DFT-LDA run on MgCd3HgO5 (space group P1, triclinic) (remark: doubtful: the cell and its end members may not have kept one structure) finished: excess enthalpy over a mechanical mixture of I-4 MgCd4O5 and I-4 MgHg4O5 = -1.640 meV per atom